| formula | symmetry | case | theory | remark | result |
|---|---|---|---|---|---|
| Ti2Ni | Fd-3m | Hf substituting for Ti (6-fold site), 1 in 16 | TASK | - | DOS within ~0.4 eV of EF 1.026 states/eV per atom |
| monteponite (cadmium oxide) | - | Te on the Cd site, 25% Te-doped | r2SCAN | - | DOS within ~0.4 eV of EF 0.309 states/eV per atom |
| infinite-layer SrCuO2 | P4/mmm | - | GAM | - | DOS within ~0.4 eV of EF 0.236 states/eV per atom |
| monoclinic Lu2PdPtSi2 | Pc | - | PBEsol | doubtful: it relaxed to a cell whose proportions differ from the given one's by over 8% | DOS within ~0.4 eV of EF 0.573 states/eV per atom; energy relative to the composition-weighted average of LuPtSi and LuPdSi in their I41md forms -0.747 meV atom⁻¹ |